| crystal | case | functional | remark | result |
|---|---|---|---|---|
| bare Pt(111) surface | one impact of a neutral 6.8 eV Xe atom, incident at 45° from the normal, on a line that passes 1.72 Å from Pt at the top and 1.99 Å from Pt at the top, slab at 0 K, depths below the host's highest atom, negative above it | r2SCAN molecular dynamics | one trajectory, not a mean | gain in potential energy (at 135.2 fs) 1.61 eV; gain in potential energy (at 187.8 fs) 1.42 eV; gain in potential energy (at 237.7 fs) 1.32 eV; gain in potential energy (at 287.2 fs) 1.08 eV; gain in potential energy (at 336.8 fs) 0.79 eV; gain in potential energy (at 380.7 fs) 0.85 eV |
| H-modified Si(100) (5.1 H atoms/nm² added to the clean p(2×2) buckled-dimer surface) | recoil ejection of SiH from the surface, kick along the outward normal to the group SiH as a whole, which has 3 Si-Si bonds to the surface and whose Si lies 1.39 Å below the highest atom, 1.18 nm² cell at 0 K, one trajectory after a recoil of 9.696 eV | r2SCAN molecular dynamics | - | gain in potential energy (at 6.84 fs) 1.06 eV; gain in potential energy (at 14.16 fs) 3.13 eV; gain in potential energy (at 22.79 fs) 5.09 eV; gain in potential energy (at 32.39 fs) 6.10 eV; gain in potential energy (at 44.21 fs) 6.17 eV; gain in potential energy (at 58.69 fs) 6.64 eV |
| Si0.5Ge0.5(100)-(2×1), with one H on each dimer atom, then modified (added HF: 1.6 per nm²) | recoil ejection of GeH2 from the surface, kick along the outward normal to the group GeH2 as a whole, which has 1 Ge-Ge and 1 Ge-Si bonds to the surface and whose Ge lies 1.34 Å below the highest atom, 1.22 nm² cell at 0 K, one trajectory after a recoil of 5.498 eV | r2SCAN molecular dynamics | - | gain in potential energy (at 14.8 fs) 0.81 eV; gain in potential energy (at 29.8 fs) 2.04 eV; gain in potential energy (at 49.3 fs) 3.27 eV; gain in potential energy (at 80.8 fs) 4.11 eV; gain in potential energy (at 131.8 fs) 4.48 eV |
| rearranged form of amorphous SiO2 with F | one impact of a neutral 35 eV Ar atom, incident along the normal, aimed at a point 0.1 Å from the middle of the widest gap between the top atoms, on a line that passes 1.84 Å from F 0.5 Å below the top and 1.56 Å from O 1.2 Å below the top, slab at 0 K, depths below the host's highest atom, negative above it | r2SCAN molecular dynamics | the total energy wasn't well conserved; one trajectory, not a mean; a learned potential made the glass | gain in potential energy (at 1 fs) -0.02 eV; gain in potential energy (at 6 fs) 0.08 eV; gain in potential energy (at 11 fs) 0.82 eV; gain in potential energy (at 16.1 fs) 3.37 eV; gain in potential energy (at 21.6 fs) 5.84 eV; gain in potential energy (at 27.3 fs) 4.15 eV |
| bare W(100) surface | one impact of a neutral 8 eV He atom, incident along the normal, on a line that passes 1.65 Å from W at the top and 1.80 Å from W at the top, slab at 0 K, depths below the host's highest atom, negative above it | r2SCAN molecular dynamics | one trajectory, not a mean | gain in potential energy (at 89.6 fs) 0.47 eV |
| bare monoclinic HfO2(-111) | one impact of a neutral 25 eV Ar atom, incident along the normal, on a line that passes 0.80 Å from O 1.2 Å below the top and 1.59 Å from Hf 1.2 Å below the top, slab at 0 K, depths below the host's highest atom, negative above it | r2SCAN molecular dynamics | one trajectory, not a mean | gain in potential energy (at 1.2 fs) -0.03 eV; gain in potential energy (at 7.1 fs) -0.05 eV; gain in potential energy (at 13 fs) 0.11 eV; gain in potential energy (at 19 fs) 1.37 eV; gain in potential energy (at 25.3 fs) 6.84 eV; gain in potential energy (at 33.5 fs) 13.07 eV |